First-principles data

TM gives a (110)-oriented MgSc2Ir surface (No. 123) (film thickness 8.8 Å) a density of states within about 0.2 eV of the Fermi energy of 0.768 states/eV per atom.

LDA gives the (10-10) surface of LaScP2 (R-3m) (11.5 Å film) a density of states within about 0.2 eV of the Fermi energy of 0.483 states/eV per atom.

r²SCAN predicts that the (100) surface of SnTe5 (P2/m) (11.0 Å film) has a density of states within about 0.2 eV of the Fermi energy of 0.658 states/eV per atom.

r²SCAN gives a (001) film of TaPt2 (about 10 Å thick, with Pd for the outermost Pt) a density of states within about 0.2 eV of the Fermi energy of 0.720 states/eV per atom.

PBEsol gives a (100)-oriented CaMn2NP surface (No. 63) (film thickness 5.3 Å) a density of states within about 0.2 eV of the Fermi energy of 0.796 states/eV per atom, a spin polarization around the Fermi energy of -10.88 % and a maximum atom-resolved spin moment of 1.731 μB.

HSE06 gives a (001)-oriented Ni4Al surface (No. 87) (film thickness 5.3 Å) a density of states within about 0.2 eV of the Fermi energy of 0.398 states/eV per atom.

r²SCAN predicts that a (110)-oriented RuPt3 surface (No. 123) (film thickness 9.7 Å) (remark: doubtful) has a density of states within about 0.2 eV of the Fermi energy of 1.205 states/eV per atom.

r²SCAN predicts that the (010) surface of Ru3GaAl2 (Cmmm) (12.6 Å film) has a density of states within about 0.2 eV of the Fermi energy of 0.917 states/eV per atom.

rev-vdW-DF2 gives a (110)-oriented Pd2P surface (No. 36) (film thickness 7.9 Å) a density of states within about 0.2 eV of the Fermi energy of 0.516 states/eV per atom.

AM05 predicts that a (100) film of Sr4Sb2N (about 10 Å thick (on the ordered crystal's own axes), with Bi for the outermost Sb) has a density of states within about 0.2 eV of the Fermi energy of 1.036 states/eV per atom.

r²SCAN predicts that a (100)-oriented Ba3AuAg3 surface (No. 12) (film thickness 11.2 Å) has a density of states within about 0.2 eV of the Fermi energy of 0.603 states/eV per atom.

PBEsol gives a thin film exposing the (10-10) face of SrLa2Cu6 (~13 Å slab cut parallel to the {11-20} planes of the hexagonal parent structure) a density of states within about 0.2 eV of the Fermi energy of 0.772 states/eV per atom.

HISS predicts that a (10-10)-oriented MAX-phase V2GaC surface (film thickness 10.0 Å) has a density of states within about 0.2 eV of the Fermi energy of 0.414 states/eV per atom.

PBEsol predicts that the (100) surface of NbZnGa (P4/nmm) (3.7 Å film) (remark: doubtful) has a density of states within about 0.2 eV of the Fermi energy of 0.684 states/eV per atom.

optPBE-vdW predicts that a (110)-oriented TaNb2Al surface (No. 123) (film thickness 9.5 Å) has a density of states within about 0.2 eV of the Fermi energy of 0.972 states/eV per atom.

PBEsol gives a (10-10)-oriented IrZnGa surface (No. 189) (film thickness 8.2 Å) a density of states within about 0.2 eV of the Fermi energy of 0.373 states/eV per atom.

r2SCAN+rVV10 predicts that a (110)-oriented NbVRu2 surface (No. 123) (film thickness 6.2 Å) has a density of states within about 0.2 eV of the Fermi energy of 0.915 states/eV per atom.

PBEsol gives a (10-11)-oriented Ni2AuSn4 surface (No. 166) (film thickness 10.9 Å) a density of states within about 0.2 eV of the Fermi energy of 0.379 states/eV per atom.

r2SCAN+rVV10+SOC gives a (110)-oriented BaCd2 surface (No. 74) (film thickness 4.4 Å) (remark: doubtful) a density of states within about 0.2 eV of the Fermi energy of 0.427 states/eV per atom.

MS2 gives the (101) surface of tetragonal Fe2B (I4/mcm) (6.4 Å film) a density of states within about 0.2 eV of the Fermi energy of 0.500 states/eV per atom, a spin polarization around the Fermi energy of -15.50 % and a maximum atom-resolved spin moment of 2.607 μB.

SG4 predicts that the (10-10) surface of Sc2ZnAl3 (P63/mmc) (9.2 Å film) has a density of states within about 0.2 eV of the Fermi energy of 0.869 states/eV per atom.

PBEsol predicts that a thin film exposing the (10-10) face of Y3NiIn5 (slab thickness of about 13 Å, indexed in the ordered cell, In atoms nearest the surface replaced with Ga) has a density of states within about 0.2 eV of the Fermi energy of 0.563 states/eV per atom.

PBEsol predicts that a (001) film of Ti5MoMn6 (about 12 Å thick ({110} on the underlying cubic axes), with Hf for the outermost Ti) has a density of states within about 0.2 eV of the Fermi energy of 0.944 states/eV per atom, a spin polarization around the Fermi energy of -31.83 % and a maximum atom-resolved spin moment of 1.610 μB.

r²SCAN gives a (010)-oriented Ag3SiTe4 surface (No. 31) (film thickness 7.6 Å) a density of states within about 0.2 eV of the Fermi energy of 0.324 states/eV per atom.